First-principles data

With r²SCAN, we obtain for MgPd9Al2 (P4/mmm) a volume of 14.7 Å³ per atom. Calculations on KBe2AlF8 (potassium beryllium aluminum fluoride) (R-3m) with r²SCAN yield an energy of formation of -3.54 eV per atom. With r²SCAN, we obtain for Cu4IBr2Cl (I-42m) a computed least direct gap with spin-orbit coupling of 1.09 eV. Calculations on LaCu4Au intermetallic (F-43m) with r²SCAN yield a states at the Fermi level of 0.40 per eV per atom. With r²SCAN, we obtain for TiCo5 (Cmmm) a nearest neighbours (Co–Co) of 2.41 Å and a nearest neighbours (Ti–Co) of 2.50 Å. With r²SCAN, we obtain for La3Pd4Ge2 (C2/m) (remark: metallic, and in good metals electrons carry most of the heat) a bulk over shear modulus of 4.59, a longitudinal sound speed of 3.80 km/s, a transverse sound speed of 1.56 km/s, a mean sound speed of 1.77 km/s, a Debye temperature of 185 K and a minimum lattice thermal conductivity of 0.48 W/(m K). Calculations on MnIr3Ga2 intermetallic (Cmmm) with r²SCAN yield a largest spin moment within a sphere of 3.89 μB. With r²SCAN+U, we obtain for YCrMoO6 (yttrium chromium molybdenum oxide) (P-31c) an electrons per atom (filled shells, O 2p) of 4.9 and a band centre from the valence band top (filled shells, O 2p) of -3.35 eV. With r²SCAN+U, we obtain for Li8Pb2Mn2O11 (lithium lead manganese oxide) (P1) a net moment of 0.00 μB per atom. Calculations on ScRhAu intermetallic (P63/mmc) with r²SCAN yield a mean Bader charge (Sc) of 1.63 e, a mean Bader charge (Rh) of -0.88 e and a mean Bader charge (Au) of -0.75 e. Calculations on UK2O2I4 (C2/m) with r²SCAN+SOC yield a valence spin splitting of 0.00 meV, a valence spin splitting coefficient α of 0.00 eV Å, a conduction spin splitting of 0.00 meV and a conduction spin splitting coefficient α of 0.00 eV Å. Calculations on Ti2Pd3Au3 intermetallic (R32) with r²SCAN yield an absorption of a small sphere in water (400 to 700 nm) of 9.4 μm²/μm³ and an absorption of a small sphere in water (700 to 1350 nm) of 2.9 μm²/μm³. With r²SCAN+rVV10, we obtain for LiAu3TiTe4 (P-43m) a distance to the next valence band of 0.00 eV. Calculations on Ba4GeI4 (C2/m) with r²SCAN+rVV10 yield an electrons per atom (filled shells, I 5p) of 5.7 and a band centre from the valence band top (filled shells, I 5p) of -4.18 eV. Calculations on Cu2MgSnS4 (I-42m) with r²SCAN yield a bulk over shear modulus of 2.69, a longitudinal sound speed of 5.16 km/s, a transverse sound speed of 2.57 km/s, a mean sound speed of 2.88 km/s, a Debye temperature of 313 K and a minimum lattice thermal conductivity of 0.76 W/(m K). With r²SCAN, we obtain for Ca2Ag3Al2 intermetallic (C2/m) a quadrupole coupling size (Al) of 2.40 MHz and a highest NQR line (Al) of 0.706 MHz. With r²SCAN, we obtain for TiNi4Zn (F-43m) a wavelength (dip in reflectance) of 620 nm and a reflectance (dip in reflectance) of 57 %. With r²SCAN+rVV10, we obtain for Tb3YS6 (terbium yttrium sulfide) (R-3) a distance to the next valence band of 0.00 eV. With r²SCAN, we obtain for MgIrAl2 intermetallic (Cmcm) a plasma frequency of 5.49 eV, a rms Fermi velocity of 7.32 ×10⁵ m/s, a resistivity times mean free path of 12.8 ×10⁻¹⁶ Ω m², a lowest plasma frequency of 2.71 eV, a highest plasma frequency of 7.12 eV and a resistivity times mean free path along best axis of 7.78 ×10⁻¹⁶ Ω m². With r²SCAN, we obtain for CaAg2Zn3 (P6/mmm) a unscreened plasma energy of free electrons of 6.73 eV, a least unscreened plasma energy over polarisations of 6.26 eV, a lowest plasmon of 9.56 eV, a plasmonic quality −ε1/ε2 at 633 nm of 1.6, a sunlight absorbed by an opaque piece of 22 % and a daylight through a 10 nm film of 40 %. Calculations on Y2CoRhZn intermetallic (Imm2) with r²SCAN yield a field gradient Vzz (Rh) of -8.36 ×10²¹ V/m², a field gradient's asymmetry (Rh) of 0.86, a field gradient Vzz (Zn) of 7.40 ×10²¹ V/m², a field gradient's asymmetry (Zn) of 0.60, a quadrupole coupling size (Zn) of 21.8 MHz and a highest NQR line (Zn) of 6.17 MHz. Calculations on Y2Ni4Ga3Ge (yttrium nickel gallium germanide) (P-4m2) with r²SCAN yield a mean Bader charge (Y) of 1.75 e, a mean Bader charge (Ni) of -0.66 e, a mean Bader charge (Ga) of -0.17 e and a mean Bader charge (Ge) of -0.37 e. With r²SCAN, we obtain for Ba2In2Ge2As (C2/m) a unscreened plasma energy of free electrons of 2.59 eV, a least unscreened plasma energy over polarisations of 0.95 eV, a lowest plasmon of 11.09 eV, a sunlight absorbed by an opaque piece of 53 %, a daylight through a 10 nm film of 25 % and a width of hyperbolic range of 0.27 eV. Calculations on BaSr3Pt (Pmn21) with r²SCAN+rVV10 yield a computed band gap of 0.00 eV. Calculations on TlMgVO4 (thallium magnesium vanadium oxide) (F-43m) with r²SCAN yield an energy above hull of 94 meV/atom, a cohesive energy of 5.14 eV/atom, a density of 3.98 g/cm³ and a formation energy with spin-orbit coupling of -2.276 eV/atom. With r²SCAN, we obtain for Ta5Mn4Ni intermetallic (P4/mmm) a shear modulus of 107 GPa, a Young's modulus of 280 GPa, a Poisson ratio of 0.31, a density of 13.9 g/cm³, a hydrostatic bulk modulus of 246 GPa and a universal anisotropy index of 0.19. With GW (G0W0 from HSE06), we obtain for Ca4IrO6 (R-3c) a computed band gap of 1.90 eV. Calculations on La6RuIr2 intermetallic (P21/c) with r²SCAN yield a volume of 30.8 Å³ per atom. With r²SCAN+U, we obtain for La3MnGa5O14 (lanthanum manganese gallium oxide) (P321) a shear modulus of 50.7 GPa, a Young's modulus of 136 GPa, a Poisson ratio of 0.34, a density of 5.83 g/cm³, a hydrostatic bulk modulus of 145 GPa and a universal anisotropy index of 0.53. Calculations on Mg2MnTe3 (magnesium manganese telluride) (Cc) with r²SCAN+rVV10 yield a nearest neighbours (Mn–Te) of 2.73 Å and a nearest neighbours (Mg–Te) of 2.78 Å. Calculations on Sr3Ag2Bi4 intermetallic (C2/m) with r²SCAN+rVV10 yield a shear modulus of 11.3 GPa, a Young's modulus of 31.1 GPa, a Poisson ratio of 0.38, a density of 7.80 g/cm³, a hydrostatic bulk modulus of 41.0 GPa and a universal anisotropy index of 10. With r²SCAN, we obtain for K2SiTe3O12 (R-3m) a distance to the next valence band of 0.22 eV.